Within r²SCAN, an O atom (bonded to 4 In; 3.39 Å from the defect) at an O vacancy (charge +2; the missing O was bonded to 4 In; nearest metals In at 2.0 Å, In at 2.6 Å, In at 2.6 Å, In at 2.7 Å and In at 3.6 Å) in amorphous oxide with a metal composition of In:Ga:Zn = 4:1:1 (remark: such values missed their lab check; a learned potential made the glass; includes a lasting rearrangement of the glass) is found to have a ¹⁷O quadrupole coupling C_Q (eQV_zz/h) of -2.25 MHz and an asymmetry parameter η of the electric field gradient tensor of 0.60.